{"compound": "cubic GaP", "system": "chromium at the gallium position (Cr_Ga)", "method": "HSE06", "remark": "a charge may not be stable; this method missed its lab check", "lowest charge state that is stable [e]": -2}